First-principles data

NiFeV4O12 in C2, Fe migration by the vacancy mechanism, charge: 2, path: the easiest by r²SCAN+U on a learned potential's paths → energy barrier E_mig for migration confined to the ion's own sites 1.74 eV
AlGaO3 in R32, Al vacancy hopping, ion charge: 3, path: the easiest by HSE06 on a learned potential's paths → energy barrier E_mig for migration confined to the ion's own sites 1.52 eV
yttrium scandate in Ibca, Y vacancy hopping, ion charge: 3, path: the easiest by HSE06 on a learned potential's paths → energy barrier E_mig for migration confined to the ion's own sites 1.80 eV
PdFe2MgO6 in R3, Mg vacancy hopping, ion charge: 2, path: the easiest by HSE06 on a learned potential's paths → energy barrier E_mig for migration confined to the ion's own sites 3.94 eV